Computed values

Crystal & Symmetry & Case & Method & Remark & Result \\
\hline
Hg2BiSbAs2 & Pc & 2 + 2 superlattice & GGA-PBEsol & doubtful: the k-mesh, or the interpolation on it, may be too coarse & average DOS within approximately ±0.4 eV of the Fermi level 0.283 states/eV per atom \\
ordered Mo$_{0.5}$W$_{0.5}$ & #129 & 2/2 SL & TPSS & - & average DOS within approximately ±0.4 eV of the Fermi level 0.580 states/eV per atom \\
Fe$_{3}$CuSb$_{4}$Te$_{4}$ & #6 & - & GGA-PBEsol & not the ground state & average DOS within approximately ±0.4 eV of the Fermi level 0.852 states/eV per atom; spin polarization P close to the Fermi level -54.44 %; largest atomic spin magnetic moment 2.338 μ_B \\
ZrVPt$_{4}$Ga$_{2}$ & #164 & 2/2 SL & DFT-LDA & - & average DOS within approximately ±0.4 eV of the Fermi level 0.563 states/eV per atom \\
Mg$_{2}$YSi$_{2}$ & #139 & - & rSCAN & - & average DOS within approximately ±0.4 eV of the Fermi level 0.398 states/eV per atom \\
Ta2Pd5Ir5 & P2/c & 2 + 2 superlattice & HISS & - & average DOS within approximately ±0.4 eV of the Fermi level 0.460 states/eV per atom \\
CoSiGe & #127 & 1/1 SL & r²SCAN & - & average DOS within approximately ±0.4 eV of the Fermi level 0.370 states/eV per atom \\
ordered Cr$_{2}$As$_{0.5}$P$_{0.5}$ & #123 & 1/1 SL & MGGAC & not the ground state & average DOS within approximately ±0.4 eV of the Fermi level 0.603 states/eV per atom; spin polarization P close to the Fermi level -35.59 %; largest atomic spin magnetic moment 3.066 μ_B \\
CdY3Al2 & P4/mmm & - & WC & - & average DOS within approximately ±0.4 eV of the Fermi level 0.585 states/eV per atom \\
Ir$_{4}$In$_{3}$Pb$_{3}$ & #13 & 2/2 SL & HSE & - & average DOS within approximately ±0.4 eV of the Fermi level 0.320 states/eV per atom \\
VZnAl$_{2}$ & #119 & - & MS2 & - & average DOS within approximately ±0.4 eV of the Fermi level 0.559 states/eV per atom \\
ordered Cs$_{0.5}$Rb$_{0.5}$CdSb & #99 & - & GGA-PBEsol & - & average DOS within approximately ±0.4 eV of the Fermi level 0.110 states/eV per atom; Voigt–Reuss–Hill shear modulus 10.37 GPa; Hill-averaged Young's modulus 26.46 GPa; elastic constant C$_{11}$ 43.55 GPa; elastic constant C$_{12}$ 10.00 GPa; elastic constant C$_{13}$ 12.34 GPa \\
CeCoSiH & #129 & - & SCAN & - & average DOS within approximately ±0.4 eV of the Fermi level 2.404 states/eV per atom \\
NiIn$_{2}$ & #140 & - & DFT-LDA & - & average DOS within approximately ±0.4 eV of the Fermi level 0.476 states/eV per atom \\
Co$_{4}$Al$_{3}$Si & #123 & - & DFT-LDA & - & average DOS within approximately ±0.4 eV of the Fermi level 0.607 states/eV per atom; spin polarization P close to the Fermi level 2.45 %; largest atomic spin magnetic moment 0.214 μ_B \\
Sc$_{2}$NiRuGa$_{2}$ & #51 & 2/2 SL & r2SCAN+rVV10 & - & average DOS within approximately ±0.4 eV of the Fermi level 0.715 states/eV per atom \\